Simulation summary

r2SCAN+rVV10 run on Sc2GaS [P63/mmc] finished: A({0001})/A_total from the Wulff construction = 0.0 %
r2SCAN meta-GGA run on Sc4AlN3 [P63/mmc] finished: A({0001})/A_total from the Wulff construction = 13.5 %
r2SCAN+rVV10 run on RbPr2Te3 [P-3m1] finished: A({0001})/A_total from the Wulff construction = 8.6 %
r2SCAN meta-GGA run on Y2TiN3 [P-3m1] finished: A({0001})/A_total from the Wulff construction = 0.0 %
r2SCAN meta-GGA run on TlSc4Se3 [P63/mmc] finished: A({0001})/A_total from the Wulff construction = 2.3 %
r2SCAN meta-GGA run on Ta4AlC3 MAX phase finished: A({0001})/A_total from the Wulff construction = 19 %
r2SCAN meta-GGA run on WC-type MoN finished: A({0001})/A_total from the Wulff construction = 9.7 %
r2SCAN meta-GGA run on Y5Pb3 [P63/mcm] finished: A({0001})/A_total from the Wulff construction = 2.6 %
r2SCAN meta-GGA run on V3AlC2 [P63/mmc] finished: A({0001})/A_total from the Wulff construction = 20.7 %
r2SCAN meta-GGA run on Nb2CH2 [P-3m1] finished: A({0001})/A_total from the Wulff construction = 32.3 %
r2SCAN meta-GGA run on Sc6FeTe2 [P-62m] finished: A({0001})/A_total from the Wulff construction = 0.0 %
r2SCAN meta-GGA run on TiTaAlC [P-3m1] finished: A({0001})/A_total from the Wulff construction = 18.1 %
r2SCAN meta-GGA run on Nb4SiC3 [P63/mmc] finished: A({0001})/A_total from the Wulff construction = 10 %